Relaxed structures from a DFT study of H2O adsorbed on Mo(321) precovered with 1.2 C6H6 per nm²

They can include metastable forms and reference structures, such as a clean host or a free molecule. Learned potentials proposed many of the starting structures, and made any amorphous part.

A slab (C12H14Mo99O), relaxed in rev-vdW-DF2 with the first 45 atoms held:
126
Lattice="13.6343 0 0 -5.9991 12.2436 0 0 0 25" pbc="T T F"
Mo 0 0 6
Mo 2.363 1.36 6
Mo 4.727 2.721 6
Mo 7.09 4.081 6
Mo 9.453 5.442 6
Mo -1.818 6.802 6
Mo 0.545 8.162 6
Mo 2.909 9.523 6
Mo 5.272 10.883 6
Mo 9.271 0.291 6.841
Mo 11.635 1.652 6.841
Mo 0.364 3.012 6.841
Mo 2.727 4.373 6.841
Mo 5.09 5.733 6.841
Mo 7.453 7.093 6.841
Mo -3.818 8.454 6.841
Mo -1.454 9.814 6.841
Mo 0.909 11.175 6.841
Mo 4.908 0.583 7.683
Mo 7.272 1.943 7.683
Mo 9.635 3.304 7.683
Mo -1.636 4.664 7.683
Mo 0.727 6.025 7.683
Mo 3.09 7.385 7.683
Mo 5.454 8.745 7.683
Mo 7.817 10.106 7.683
Mo -3.454 11.466 7.683
Mo 0.545 0.875 8.525
Mo 2.909 2.235 8.525
Mo 5.272 3.595 8.525
Mo 7.635 4.956 8.525
Mo 9.998 6.316 8.525
Mo -1.272 7.677 8.525
Mo 1.091 9.037 8.525
Mo 3.454 10.397 8.525
Mo 5.817 11.758 8.525
Mo 9.817 1.166 9.366
Mo 12.18 2.526 9.366
Mo 0.909 3.887 9.366
Mo 3.272 5.247 9.366
Mo 5.636 6.608 9.366
Mo 7.999 7.968 9.366
Mo -3.272 9.328 9.366
Mo -0.909 10.689 9.366
Mo 1.454 12.049 9.366
Mo 3.089 0.117 10.218
Mo 5.456 1.473 10.215
Mo 7.82 2.834 10.217
Mo 10.186 4.196 10.213
Mo -1.091 5.552 10.215
Mo 1.275 6.921 10.214
Mo 3.647 8.274 10.217
Mo 6.009 9.646 10.211
Mo -5.267 11.001 10.216
Mo 5.84 4.486 11.035
Mo 8.205 5.852 11.048
Mo 12.379 0.429 11.088
Mo 1.105 1.783 11.077
Mo 3.48 3.137 11.066
Mo -3.075 7.219 11.086
Mo -0.701 8.584 11.062
Mo 1.665 9.938 11.072
Mo 4.037 11.301 11.058
Mo 8.019 0.679 11.879
Mo 10.365 2.071 11.868
Mo -0.899 3.444 11.912
Mo 1.472 4.786 11.9
Mo 3.825 6.13 11.872
Mo 6.202 7.476 11.865
Mo 8.564 8.866 11.933
Mo -2.705 10.243 11.907
Mo -0.352 11.598 11.897
Mo 8.381 3.705 12.724
Mo 4.201 9.138 12.743
Mo 6.564 10.512 12.738
Mo 3.65 0.988 12.774
Mo 6.02 2.359 12.752
Mo 10.708 5.076 12.793
Mo -0.515 6.418 12.779
Mo 1.862 7.776 12.776
Mo -4.712 11.865 12.794
Mo 2.13 10.751 13.444
Mo 12.919 1.309 13.542
Mo 1.597 2.63 13.486
Mo 3.975 3.974 13.453
Mo 6.363 5.405 13.541
Mo -2.535 8.067 13.475
Mo -0.213 9.393 13.486
Mo 4.536 12.155 13.603
Mo 8.712 6.644 13.671
Mo 6.173 0.174 14.223
Mo 8.474 1.516 14.244
Mo 2.056 5.613 14.241
Mo 6.668 8.472 14.235
Mo -2.167 11.056 14.233
Mo 10.868 2.924 14.268
Mo -0.312 4.361 14.289
Mo 4.382 6.917 14.3
Mo -4.491 9.669 14.259
H -2.054 5.66 15.583
C 12.17 0.328 15.652
C 7.525 5.658 15.655
H 7.091 11.979 15.706
C 4.928 11.855 15.815
H 7.81 4.625 15.871
C 6.083 5.968 15.851
C 8.554 6.656 15.9
C 9.722 0.354 16.005
C 12.24 1.735 16.008
H 4.941 10.787 16.032
O -1.254 5.42 16.132
C 8.136 8.044 16.112
C 9.764 1.811 16.218
H -0.743 6.259 16.161
C 5.739 7.364 16.209
H -0.428 2.131 16.334
C 11.059 2.448 16.406
H 5.528 5.178 16.367
H 9.492 6.329 16.354
H 2.857 12.042 16.376
C 6.774 8.337 16.454
H 8.911 8.741 16.493
H 4.784 7.54 16.733
H 8.928 2.257 16.773
H 6.528 9.286 16.936
H 11.15 3.33 17.043

A slab (C12H14Mo99O), relaxed in rev-vdW-DF2 with the first 45 atoms held:
126
Lattice="13.6343 0 0 -5.9991 12.2436 0 0 0 25" pbc="T T F"
Mo 0 0 6
Mo 2.363 1.36 6
Mo 4.727 2.721 6
Mo 7.09 4.081 6
Mo 9.453 5.442 6
Mo -1.818 6.802 6
Mo 0.545 8.162 6
Mo 2.909 9.523 6
Mo 5.272 10.883 6
Mo 9.271 0.291 6.841
Mo 11.635 1.652 6.841
Mo 0.364 3.012 6.841
Mo 2.727 4.373 6.841
Mo 5.09 5.733 6.841
Mo 7.453 7.093 6.841
Mo -3.818 8.454 6.841
Mo -1.454 9.814 6.841
Mo 0.909 11.175 6.841
Mo 4.908 0.583 7.683
Mo 7.272 1.943 7.683
Mo 9.635 3.304 7.683
Mo -1.636 4.664 7.683
Mo 0.727 6.025 7.683
Mo 3.09 7.385 7.683
Mo 5.454 8.745 7.683
Mo 7.817 10.106 7.683
Mo -3.454 11.466 7.683
Mo 0.545 0.875 8.525
Mo 2.909 2.235 8.525
Mo 5.272 3.595 8.525
Mo 7.635 4.956 8.525
Mo 9.998 6.316 8.525
Mo -1.272 7.677 8.525
Mo 1.091 9.037 8.525
Mo 3.454 10.397 8.525
Mo 5.817 11.758 8.525
Mo 9.817 1.166 9.366
Mo 12.18 2.526 9.366
Mo 0.909 3.887 9.366
Mo 3.272 5.247 9.366
Mo 5.636 6.608 9.366
Mo 7.999 7.968 9.366
Mo -3.272 9.328 9.366
Mo -0.909 10.689 9.366
Mo 1.454 12.049 9.366
Mo 3.09 0.114 10.222
Mo 5.458 1.476 10.211
Mo 7.82 2.839 10.207
Mo 10.184 4.195 10.213
Mo -1.082 5.549 10.211
Mo 1.282 6.915 10.206
Mo 3.644 8.276 10.226
Mo 5.999 9.643 10.22
Mo -5.274 11 10.223
Mo 1.11 1.764 11.042
Mo 3.475 3.128 11.038
Mo 1.665 9.932 11.032
Mo 12.365 0.416 11.1
Mo 5.835 4.496 11.088
Mo 8.21 5.862 11.063
Mo -3.058 7.222 11.063
Mo -0.688 8.576 11.071
Mo 4.019 11.302 11.055
Mo 8.012 0.693 11.863
Mo 10.363 2.077 11.922
Mo -0.906 3.402 11.885
Mo 1.476 4.764 11.871
Mo 3.836 6.139 11.929
Mo 6.213 7.52 11.905
Mo 8.57 8.884 11.903
Mo -2.709 10.228 11.897
Mo -0.356 11.573 11.874
Mo 3.673 0.963 12.742
Mo 5.997 2.336 12.771
Mo 8.373 3.712 12.778
Mo 10.778 5.052 12.777
Mo -0.512 6.407 12.763
Mo 1.845 7.823 12.762
Mo 4.214 9.134 12.766
Mo 6.543 10.517 12.781
Mo -4.711 11.893 12.768
Mo 12.874 1.29 13.462
Mo 1.654 2.695 13.528
Mo 6.381 5.341 13.496
Mo 8.711 6.683 13.477
Mo -2.584 8.018 13.482
Mo -0.229 9.409 13.462
Mo 2.174 10.849 13.496
Mo 3.994 3.914 13.628
Mo 4.519 12.134 13.653
Mo 6.761 8.33 14.234
Mo -4.534 9.682 14.217
Mo -2.16 11.028 14.22
Mo 6.186 0.108 14.297
Mo 8.483 1.619 14.257
Mo 10.962 2.987 14.316
Mo -0.31 4.209 14.319
Mo 1.955 5.778 14.251
Mo 4.433 6.943 14.25
C 2.85 2.948 15.635
H 9.153 4.368 15.643
C 3.301 10.908 15.639
H 3.142 1.917 15.849
C 1.409 3.254 15.842
H 3.552 9.854 15.789
C 1.888 11.27 15.829
C 3.873 3.954 15.859
C 4.367 11.859 15.872
H 10.494 5.059 15.969
O 10.025 4.203 16.099
C 3.451 5.334 16.106
C 7.576 0.436 16.18
C 10.008 0.99 16.154
H 4.847 3.631 16.24
C 1.06 4.646 16.217
H 5.348 11.489 16.181
H 1.28 10.488 16.294
H 0.859 2.457 16.353
C 8.66 1.359 16.451
H 10.807 1.655 16.517
C 2.095 5.62 16.466
H 4.23 6.031 16.481
H 6.645 0.626 16.742
H 0.113 4.81 16.758
H 1.842 6.569 16.944
H 8.465 2.289 16.988

A slab (C12H14Mo99O), relaxed in rev-vdW-DF2 with the first 45 atoms held:
126
Lattice="13.6343 0 0 -5.9991 12.2436 0 0 0 25" pbc="T T F"
Mo 0 0 6
Mo 2.363 1.36 6
Mo 4.727 2.721 6
Mo 7.09 4.081 6
Mo 9.453 5.442 6
Mo -1.818 6.802 6
Mo 0.545 8.162 6
Mo 2.909 9.523 6
Mo 5.272 10.883 6
Mo 9.271 0.291 6.841
Mo 11.635 1.652 6.841
Mo 0.364 3.012 6.841
Mo 2.727 4.373 6.841
Mo 5.09 5.733 6.841
Mo 7.453 7.093 6.841
Mo -3.818 8.454 6.841
Mo -1.454 9.814 6.841
Mo 0.909 11.175 6.841
Mo 4.908 0.583 7.683
Mo 7.272 1.943 7.683
Mo 9.635 3.304 7.683
Mo -1.636 4.664 7.683
Mo 0.727 6.025 7.683
Mo 3.09 7.385 7.683
Mo 5.454 8.745 7.683
Mo 7.817 10.106 7.683
Mo -3.454 11.466 7.683
Mo 0.545 0.875 8.525
Mo 2.909 2.235 8.525
Mo 5.272 3.595 8.525
Mo 7.635 4.956 8.525
Mo 9.998 6.316 8.525
Mo -1.272 7.677 8.525
Mo 1.091 9.037 8.525
Mo 3.454 10.397 8.525
Mo 5.817 11.758 8.525
Mo 9.817 1.166 9.366
Mo 12.18 2.526 9.366
Mo 0.909 3.887 9.366
Mo 3.272 5.247 9.366
Mo 5.636 6.608 9.366
Mo 7.999 7.968 9.366
Mo -3.272 9.328 9.366
Mo -0.909 10.689 9.366
Mo 1.454 12.049 9.366
Mo 3.099 0.122 10.212
Mo 5.459 1.478 10.214
Mo 7.818 2.837 10.212
Mo 10.185 4.192 10.212
Mo -1.087 5.555 10.219
Mo 1.279 6.917 10.213
Mo 3.635 8.278 10.217
Mo 6.002 9.643 10.214
Mo -5.263 10.995 10.222
Mo -3.067 7.208 11.034
Mo -0.703 8.571 11.047
Mo 12.389 0.42 11.074
Mo 1.127 1.78 11.061
Mo 3.472 3.149 11.083
Mo 5.832 4.503 11.074
Mo 8.21 5.859 11.067
Mo 1.653 9.941 11.087
Mo 4.025 11.307 11.069
Mo 8.017 0.714 11.9
Mo 10.375 2.082 11.896
Mo -0.89 3.395 11.883
Mo 1.465 4.793 11.873
Mo 3.83 6.167 11.922
Mo 6.202 7.516 11.899
Mo 8.549 8.853 11.878
Mo -2.707 10.196 11.864
Mo -0.345 11.584 11.93
Mo 3.65 0.984 12.735
Mo -0.518 6.426 12.728
Mo -4.713 11.855 12.745
Mo 6.01 2.34 12.789
Mo 8.37 3.702 12.765
Mo 10.755 5.076 12.755
Mo 1.805 7.803 12.796
Mo 4.208 9.146 12.784
Mo 6.58 10.502 12.777
Mo 12.845 1.246 13.449
Mo 4.008 3.997 13.542
Mo 6.344 5.337 13.484
Mo 8.692 6.696 13.457
Mo -2.548 8.118 13.544
Mo 2.194 10.779 13.474
Mo 4.524 12.141 13.48
Mo 1.636 2.631 13.611
Mo -0.204 9.365 13.649
Mo 8.527 1.512 14.206
Mo 4.403 7.01 14.228
Mo 6.766 8.336 14.247
Mo -2.242 11.19 14.234
Mo 6.227 0.146 14.256
Mo 10.919 2.994 14.297
Mo -0.413 4.242 14.25
Mo 1.985 5.658 14.29
Mo -4.528 9.634 14.299
C 3.256 3.008 15.64
H 4.162 2.397 15.693
H 9.037 4.164 15.701
C -1.363 8.387 15.655
C 1.999 2.318 15.822
H -1.073 7.355 15.864
C -2.804 8.698 15.854
C -0.334 9.387 15.879
H 1.992 1.252 16.048
C 0.814 3.089 16.02
C 3.36 4.412 16.009
O 9.912 3.967 16.132
H 10.373 4.835 16.098
C -0.75 10.773 16.1
C 0.887 4.544 16.237
C -3.149 10.097 16.207
H 4.338 4.781 16.331
H 0.638 9.063 16.262
H -0.063 2.552 16.395
C 2.2 5.149 16.422
H -3.357 7.916 16.385
C -2.11 11.068 16.45
H 0.028 11.468 16.478
H -4.101 10.274 16.735
H 0.07 5.004 16.808
H -2.352 12.016 16.937
H 2.311 6.016 17.078

A slab (C12H14Mo99O), relaxed in rev-vdW-DF2 with the first 45 atoms held:
126
Lattice="13.6343 0 0 -5.9991 12.2436 0 0 0 25" pbc="T T F"
Mo 0 0 6
Mo 2.363 1.36 6
Mo 4.727 2.721 6
Mo 7.09 4.081 6
Mo 9.453 5.442 6
Mo -1.818 6.802 6
Mo 0.545 8.162 6
Mo 2.909 9.523 6
Mo 5.272 10.883 6
Mo 9.271 0.291 6.841
Mo 11.635 1.652 6.841
Mo 0.364 3.012 6.841
Mo 2.727 4.373 6.841
Mo 5.09 5.733 6.841
Mo 7.453 7.093 6.841
Mo -3.818 8.454 6.841
Mo -1.454 9.814 6.841
Mo 0.909 11.175 6.841
Mo 4.908 0.583 7.683
Mo 7.272 1.943 7.683
Mo 9.635 3.304 7.683
Mo -1.636 4.664 7.683
Mo 0.727 6.025 7.683
Mo 3.09 7.385 7.683
Mo 5.454 8.745 7.683
Mo 7.817 10.106 7.683
Mo -3.454 11.466 7.683
Mo 0.545 0.875 8.525
Mo 2.909 2.235 8.525
Mo 5.272 3.595 8.525
Mo 7.635 4.956 8.525
Mo 9.998 6.316 8.525
Mo -1.272 7.677 8.525
Mo 1.091 9.037 8.525
Mo 3.454 10.397 8.525
Mo 5.817 11.758 8.525
Mo 9.817 1.166 9.366
Mo 12.18 2.526 9.366
Mo 0.909 3.887 9.366
Mo 3.272 5.247 9.366
Mo 5.636 6.608 9.366
Mo 7.999 7.968 9.366
Mo -3.272 9.328 9.366
Mo -0.909 10.689 9.366
Mo 1.454 12.049 9.366
Mo 3.092 0.117 10.224
Mo 5.458 1.474 10.222
Mo 7.816 2.841 10.212
Mo 10.183 4.198 10.212
Mo -1.087 5.557 10.212
Mo 1.281 6.911 10.215
Mo 3.647 8.277 10.207
Mo 6.004 9.645 10.225
Mo -5.269 11.005 10.221
Mo 3.482 3.125 11.041
Mo 5.838 4.489 11.036
Mo 4.026 11.298 11.05
Mo 12.378 0.429 11.09
Mo 1.116 1.786 11.07
Mo 8.195 5.861 11.086
Mo -3.06 7.218 11.066
Mo -0.699 8.58 11.067
Mo 1.671 9.936 11.074
Mo 8.019 0.686 11.864
Mo 10.352 2.065 11.861
Mo -0.915 3.436 11.923
Mo 1.453 4.758 11.88
Mo 3.839 6.124 11.867
Mo 6.199 7.504 11.927
Mo 8.57 8.883 11.908
Mo -2.703 10.244 11.905
Mo -0.349 11.58 11.895
Mo 6.057 2.327 12.744
Mo 3.648 1.012 12.76
Mo 8.358 3.742 12.77
Mo 10.724 5.061 12.785
Mo -0.503 6.405 12.784
Mo 1.845 7.76 12.764
Mo 4.203 9.17 12.756
Mo 6.563 10.505 12.779
Mo -4.726 11.88 12.784
Mo 12.934 1.315 13.495
Mo 1.591 2.648 13.469
Mo 4.015 4.053 13.522
Mo 8.74 6.717 13.496
Mo -2.565 8.037 13.485
Mo -0.225 9.368 13.48
Mo 2.14 10.77 13.47
Mo 6.354 5.282 13.637
Mo 4.502 12.168 13.556
Mo 6.158 0.132 14.205
Mo 4.319 7.124 14.246
Mo -4.517 9.7 14.236
Mo -2.181 11.044 14.223
Mo 8.508 1.484 14.348
Mo 10.806 2.842 14.276
Mo -0.316 4.377 14.321
Mo 2.027 5.56 14.316
Mo 6.787 8.314 14.251
C 5.205 4.285 15.635
H -2.186 5.561 15.683
C 5.068 11.959 15.747
H 12.899 0.895 15.843
C 11.796 0.979 15.75
H 5.489 3.25 15.841
C 3.765 4.598 15.837
H 5.627 11.024 15.826
C 6.235 5.282 15.864
C 3.664 11.971 15.997
C 5.819 6.665 16.102
H 7.207 4.955 16.246
O -1.331 5.351 16.151
C 3.422 5.992 16.207
H -0.876 6.221 16.182
H 3.161 11.013 16.168
C 11.186 2.161 16.328
H 3.21 3.804 16.348
C 8.979 0.933 16.415
C 9.744 2.179 16.437
C 4.463 6.96 16.457
H 6.601 7.361 16.474
H 2.478 6.162 16.752
H 11.792 2.895 16.864
H 9.286 3.03 16.947
H 4.219 7.909 16.94
H 8.078 0.846 17.029

A slab (C12H12Mo99), relaxed in rev-vdW-DF2 with the first 45 atoms held:
123
Lattice="13.6343 0 0 -5.9991 12.2436 0 0 0 25" pbc="T T F"
Mo 0 0 6
Mo 2.363 1.36 6
Mo 4.727 2.721 6
Mo 7.09 4.081 6
Mo 9.453 5.442 6
Mo -1.818 6.802 6
Mo 0.545 8.162 6
Mo 2.909 9.523 6
Mo 5.272 10.883 6
Mo 9.271 0.291 6.841
Mo 11.635 1.652 6.841
Mo 0.364 3.012 6.841
Mo 2.727 4.373 6.841
Mo 5.09 5.733 6.841
Mo 7.453 7.093 6.841
Mo -3.818 8.454 6.841
Mo -1.454 9.814 6.841
Mo 0.909 11.175 6.841
Mo 4.908 0.583 7.683
Mo 7.272 1.943 7.683
Mo 9.635 3.304 7.683
Mo -1.636 4.664 7.683
Mo 0.727 6.025 7.683
Mo 3.09 7.385 7.683
Mo 5.454 8.745 7.683
Mo 7.817 10.106 7.683
Mo -3.454 11.466 7.683
Mo 0.545 0.875 8.525
Mo 2.909 2.235 8.525
Mo 5.272 3.595 8.525
Mo 7.635 4.956 8.525
Mo 9.998 6.316 8.525
Mo -1.272 7.677 8.525
Mo 1.091 9.037 8.525
Mo 3.454 10.397 8.525
Mo 5.817 11.758 8.525
Mo 9.817 1.166 9.366
Mo 12.18 2.526 9.366
Mo 0.909 3.887 9.366
Mo 3.272 5.247 9.366
Mo 5.636 6.608 9.366
Mo 7.999 7.968 9.366
Mo -3.272 9.328 9.366
Mo -0.909 10.689 9.366
Mo 1.454 12.049 9.366
Mo 3.094 0.116 10.221
Mo 5.46 1.474 10.221
Mo 7.818 2.84 10.213
Mo 10.182 4.197 10.214
Mo -1.088 5.561 10.214
Mo 1.281 6.911 10.215
Mo 3.647 8.277 10.208
Mo 6.003 9.643 10.224
Mo -5.268 11.003 10.221
Mo 3.483 3.126 11.041
Mo 5.838 4.489 11.039
Mo 12.376 0.425 11.088
Mo 1.117 1.783 11.066
Mo 8.194 5.861 11.086
Mo -3.061 7.218 11.068
Mo -0.701 8.579 11.072
Mo 1.67 9.936 11.075
Mo 4.025 11.299 11.053
Mo 8.023 0.688 11.865
Mo 10.357 2.066 11.867
Mo -0.913 3.438 11.922
Mo 1.455 4.766 11.879
Mo 3.838 6.123 11.87
Mo 6.197 7.503 11.928
Mo 8.569 8.881 11.909
Mo -2.703 10.24 11.908
Mo -0.349 11.582 11.896
Mo 6.063 2.328 12.744
Mo 3.649 1.01 12.761
Mo 8.365 3.745 12.775
Mo 10.725 5.074 12.789
Mo -0.509 6.41 12.784
Mo 1.84 7.762 12.762
Mo 4.196 9.169 12.759
Mo 6.56 10.497 12.777
Mo -4.725 11.876 12.783
Mo 12.931 1.279 13.49
Mo 1.599 2.636 13.463
Mo 4.006 4.051 13.525
Mo 8.73 6.719 13.489
Mo -2.567 8.035 13.488
Mo -0.225 9.375 13.477
Mo 2.14 10.775 13.47
Mo 6.349 5.278 13.64
Mo 4.505 12.17 13.574
Mo 6.16 0.138 14.202
Mo -0.337 4.28 14.249
Mo 4.31 7.12 14.248
Mo -4.52 9.702 14.235
Mo -2.183 11.048 14.225
Mo 10.837 2.859 14.289
Mo 2.018 5.561 14.31
Mo 6.778 8.313 14.25
Mo 8.52 1.495 14.351
C 5.189 4.273 15.642
C 11.794 0.913 15.737
H 12.895 0.797 15.818
H 5.471 3.237 15.847
C 3.75 4.589 15.841
H 5.565 10.965 15.838
C 5.033 11.916 15.761
C 6.221 5.269 15.868
C 3.631 11.973 16.014
C 5.806 6.652 16.107
C 3.407 5.984 16.207
H 3.099 11.032 16.19
C 11.227 2.121 16.32
H 3.19 3.794 16.346
H 7.192 4.941 16.251
C 8.984 0.957 16.422
C 9.784 2.183 16.431
C 4.45 6.949 16.459
H 6.588 7.347 16.479
H 2.46 6.158 16.745
H 11.857 2.801 16.898
H 9.354 3.045 16.947
H 4.207 7.897 16.944
H 8.079 0.904 17.033
